| compound | symmetry | theory | result |
|---|---|---|---|
| Zr(AsO4)F | C2/m | r²SCAN + spin-orbit coupling | energy separation of the spin-split valence bands 0.00 meV; linear spin-splitting coefficient for holes 0.00 eV Å; spin splitting of the conduction band 0.00 meV; linear spin-splitting coefficient of the conduction band 0.00 eV Å |
| Na3Ca2SbS6 | C2/m | r²SCAN + spin-orbit coupling | energy separation of the spin-split valence bands 0.00 meV; linear spin-splitting coefficient for holes 0.00 eV Å; spin splitting of the conduction band 0.00 meV; linear spin-splitting coefficient of the conduction band 0.00 eV Å |
| Ba3LaInSe6 | R-3c | r²SCAN + spin-orbit coupling | energy separation of the spin-split valence bands 0.00 meV; linear spin-splitting coefficient for holes 0.00 eV Å; spin splitting of the conduction band 0.00 meV; linear spin-splitting coefficient of the conduction band 0.00 eV Å |
| RaHgBr4 | I4_1/amd | r²SCAN + spin-orbit coupling | energy separation of the spin-split valence bands 0.00 meV; linear spin-splitting coefficient for holes 0.00 eV Å; spin splitting of the conduction band 0.00 meV; linear spin-splitting coefficient of the conduction band 0.00 eV Å |
| MgCd4Se5 | R3m | r²SCAN + spin-orbit coupling | energy separation of the spin-split valence bands 0.00 meV; spin splitting of the conduction band 0.00 meV |
| RbRe3Br10 | C2/m | r²SCAN + spin-orbit coupling | energy separation of the spin-split valence bands 0.00 meV; linear spin-splitting coefficient for holes 0.00 eV Å; spin splitting of the conduction band 0.00 meV; linear spin-splitting coefficient of the conduction band 0.00 eV Å |
| Ca2Mg5Si8O22F2 | C2/m | r²SCAN + spin-orbit coupling | energy separation of the spin-split valence bands 0.00 meV; linear spin-splitting coefficient for holes 0.00 eV Å; spin splitting of the conduction band 0.00 meV; linear spin-splitting coefficient of the conduction band 0.00 eV Å |
| C20H20N4 | P-1 | r²SCAN + spin-orbit coupling | energy separation of the spin-split valence bands 0.00 meV; linear spin-splitting coefficient for holes 0.00 eV Å; spin splitting of the conduction band 0.00 meV; linear spin-splitting coefficient of the conduction band 0.00 eV Å |